unpassivated clean GaSb(110) surface, neutral Be atom on Ga's site, in-plane supercell area 1.58 nm² by r²SCAN+rVV10 -> mean length of the Be atom's bonds to the host (in the top atomic layer) 2.43 Å, mean length of the Be atom's bonds to the host (in the second atomic layer) 2.49 Å, mean length of the Be atom's bonds to the host (in the third atomic layer) 2.47 Å, mean length of the Be atom's bonds to the host (in the fourth atomic layer) 2.47 Å, mean length of the Be atom's bonds to the host (in the sixth atomic layer) 2.47 Å